* Mg2SnPbS2Se2 (No. 8): HSE theoretical smallest direct gap 1.964 eV
* LaIn2 (No. 227): r²SCAN volume 27.3 Å³ per atom
* TaNb3C4 (No. 139): HSE volume 11.0 Å³ per atom
* CaNiGe (No. 129): HSE (remark: doubtful: it includes the strain energy of another functional's geometry) formation energy -0.52 eV per atom